Simulation summary

We ran rev-vdW-DF2 on CH2CH* → CH2C* + H* on Hf/N-terminated HfN(100) (remark: not checked against measurements) and found that its ΔE of reaction with adsorbates at infinite separation is 0.68 eV.
We ran RPBE on rescaled r²SCAN geometries on the Ir-H pair (Ir on Cu's site and interstitial H) in Cu (space group Fm-3m) (108-site supercell, 3.20 Å apart, sharing 3 host neighbours, H beside 6 Cu) (remark: not checked against measurements) and found that its E_bind (> 0 attractive, < 0 repulsive) is -0.051 eV.
We ran HSE06-D3(BJ)//r²SCAN+rVV10 on the reaction Pb* + 2 F* + 2 Si(CH3)3(OCH3)(g) → Pb vacancy + Pb(OCH3)2(g) + 2 SiF(CH3)3(g) at a top Pb atom (originally bonded to 7 F) on β-PbF2(111) surface (surface unit cell of 1.35 nm²) (remark: r2SCAN+rVV10 missed its lab check on which materials etch; may include a rearrangement of the surface; the vacancy's form may be peculiar to r2SCAN+rVV10) and found that its net reaction energy per atom removed is 3.15 eV.
We ran r²SCAN+rVV10 on a Mo atom (bonded to 6 C) of intact adsorbed Mo(CO)6 on pristine AlN (10-10) facet (adsorbed at a surface density of 1.08 × 10¹⁴ per cm²) (remark: a bond of the surface opens) and found that its distance from Mo to its nearest bonded C neighbour is 1.95 angstrom, its longest Mo–C bond length is 2.22 angstrom and its z coordinate relative to the highest non-hydrogen atom of the slab without adsorbate is 3.0 angstrom.
We ran RPBE-D3//r²SCAN+rVV10 on CH3CH2OH/InAs(110) (bare surface) (intact molecule, surface coverage 0.64 nm^-2) (remark: the same calculation in r2SCAN+rVV10 missed its lab check) and found that its adsorption energy, negative when adsorption is favourable is -0.74 eV.
We ran r2SCAN on Cu2Lu (space group Imma, No. 74) (remark: not checked against measurements) and found that its G/A (ballistic) across (001) is 0.540 ×10¹⁵ S/m², its G/A (ballistic) across (100) is 0.776 ×10¹⁵ S/m², its G/A (ballistic) across (010) is 0.536 ×10¹⁵ S/m², its G/A (ballistic) across (110) is 0.764 ×10¹⁵ S/m², its G/A (ballistic) across (101) is 0.727 ×10¹⁵ S/m² and its G/A (ballistic) across (011) is 0.542 ×10¹⁵ S/m².
When S trapped at a vacancy of Al in ScAl (space group Pm-3m) is calculated with PBEsol on rescaled r²SCAN geometries (remark: not checked against measurements), the log10 of the vacancy-to-host-atom ratio at which half of the sulfur is trapped at 100 °C is -21.8, the log10 of the vacancy-to-host-atom ratio at which half of the sulfur is trapped at 400 °C is -12.5 and the log10 of the vacancy-to-host-atom ratio at which half of the sulfur is trapped at 800 °C is -8.2.
When an O atom (bonded to 2 In and 2 Ga; 3.47 Å from the defect) at an O vacancy with one H 3.9 Å away (charge -1; as H on metal; the missing O was bonded to 1 In, 2 Ga and 1 Zn; the metals nearest to the vacant site are Ga at 1.8 Å, In at 2.0 Å, In at 2.2 Å, Zn at 2.5 Å and In at 3.2 Å) in a-InGaZnO (In:Ga:Zn = 1:2:1) is calculated with r2SCAN (remark: such values missed their lab check; a learned potential made the glass; the structure isn't a minimum in HSE06; metals trap two of the electrons, and in HSE06 such forms are almost never as stable as charge +1; the sign means little, as η is near 1), the ¹⁷O quadrupole coupling C_Q (eQV_zz/h) is 2.82 MHz and the asymmetry parameter of the nuclear quadrupole interaction is 0.92.
When the reaction Al(C2H5)3Cl* + NiCl* → Al(C2H5)2Cl* + Ni(C2H5)Cl* on Al-terminated NiAl(100) is calculated with RPBE//rev-vdW-DF2 (remark: the saddle is only one stage's, and another may be higher; DFT didn't follow the whole path), the E_a relative to separately adsorbed reactants is 0.76 eV.
We ran r2SCAN on Zr segregant at the coincidence interface between Rh(111) and β-Si3N4(0001) (1 solute per 1.56 nm², 25:3 surface unit cell match, twist angle 30°, Si3N4 strain 2% and 2%) (remark: not checked against measurements; an idealized interface, with no sites tried inside the Si3N4) and found that its min E_seg vs. substitutional solute in bulk Rh (E_seg < 0: segregation favored) is -1.19 eV.
We ran RPBE ΔSCF on r²SCAN+rVV10 geometries on a surface Ti atom (bonded to 8 Si, and to Cl and Mo of the adsorbate; 0.1 Å above the adsorbate-free surface's top heavy atom) beside reacted MoOCl4 (split into Cl2Mo (on Si and Ti), O (on Si and Ti) and 2 × Cl (on Ti)) on pristine C54 TiSi2(001) (adsorbed at a surface density of 0.64 × 10¹⁴ per cm²) (remark: its lab check passed, but had no case like this; the thin slab distorts; the surface is metastable, as it has a lower form; other products may be lower) and found that its Ti 2p3/2 chemical shift referenced to the substrate's own Ti 2p3/2 line is 0.63 eV.
When an In atom (bonded to 5 O; 3.22 Å from the defect) at interstitial H (charge -1; as a hydroxyl; nearest metals In at 2.8 Å, In at 2.8 Å, In at 3.0 Å, In at 3.0 Å and In at 3.2 Å) in amorphous In-Ga oxide (In:Ga = 2:1) is calculated with HSE06 on r²SCAN geometries (remark: such values missed their lab check, which had only other elements; a learned potential made the glass; metals trap two of the electrons, and in HSE06 such forms are almost never as stable as charge +1; includes a lasting rearrangement of the glass), the C_Q (e²qQ/h) of ¹¹⁵In is -299 MHz.